Simulation summary

HISS+SOC gives N on the O site in Cu3Ru4O12 (space group No. 204) (on 1 of 24 sublattice sites) a DOS within ~0.4 eV of E_F of 0.096 states/eV per atom.
SOGGA gives La on the Nb site in rock salt niobium monocarbide (space group No. 225) (on 1 of 27 sublattice sites) a DOS within ~0.4 eV of E_F of 0.373 states/eV per atom.